DFT results

LAK with a full core hole on r2SCAN geometries run on a-InGaZnO4, O atom (neighbours Ga at 1.84 Å (which has 4 O), Zn at 1.93 Å (4 O), Zn at 2.05 Å (4 O), Zn at 2.27 Å (6 O)), defect-free, melt-quenched sample 7, broadened by 1 eV, energy scale aligned to the experimental peak of ZnO (remark: such values missed their lab check; a learned potential made the glass) finished: leading-edge position of the O K-edge XAS at σ_abs = 0.25 Mb = 532.38 eV, O K-edge XAS centroid (528–548 eV) = 538.64 eV, E_peak (O K-edge XAS, peak 1 of 3) = 535.0 eV, energy position of oxygen K-edge XANES peak 2 of 3 = 537.0 eV, O K-edge absorption peak energy (3rd of 3 peaks) = 541.3 eV